First-principles data

| formula | symmetry | functional | hydrogenic donor ionization energy ED [meV] | effective donor Bohr radius aD [Å] | static permittivity εs in the screened Coulomb potential of a point charge |
|---|---|---|---|---|---|
| Zn2ScGaO5 | P6_3/mmc | r²SCAN | 35.3 | 15.6 | 12.9 |
| Ca3GeSe2S2 | R-3m | r²SCAN+rVV10 | 8.5 | 22.2 | 38.4 |
| strontium zirconium oxide (SrZrO3) | Pnma | r²SCAN | 12.83 | 15.6 | 35.6 |
| Ag2Hg2SiTeS4 | P2_1 | r²SCAN | 9.8 | 48.2 | 15.2 |